r²SCAN+rVV10 run on bare θ-TaN(0001), ending in Ta, surface Ta atom (bonded to 3 N, and to Si and Cl of the adsorbate; level with the adsorbate-free surface's top heavy atom) beside reacted SiMe3Cl (split into C2H6Si (on Ta), CH3 (on Ta) and Cl (on Ta)), 1.12 nm⁻² coverage (remark: the surface is metastable, as it has a lower form; other products may be lower) finished: shortest Ta-N bond distance = 2.23 Å, longest Ta–N bond length = 2.26 Å, Ta–Si(ads) bond length = 2.62 Å, Ta–Cl(ads) bond length = 2.65 Å